Calculated properties

At the r2SCAN ΔSCF on r2SCAN+rVV10 geometries level, a surface O atom (bonded to H, and to C of the adsorbate; accepting an H bond from O, donating an H bond to O; 1.4 Å above the adsorbate-free surface's top heavy atom) beside reacted acetone (turned into C3H7O2 (with OH from the slab, on Ti)) on hydroxylated anatase TiO2(001), with 4.7 terminal OH per nm² (coverage 0.78 per nm²) (remark: the real surface's full reconstruction is left out; other products may be lower) shows an O 1s binding energy (referenced to the vacuum level of the adsorbate-free surface, calibrated to one measured line) of 538.28 eV, an O 1s core-level shift with respect to the substrate line of 2.63 eV, an initial-state contribution to the substrate-referenced oxygen 1s binding-energy shift of 0.57 eV and an O 1s final-state shift vs. the substrate line of 2.06 eV.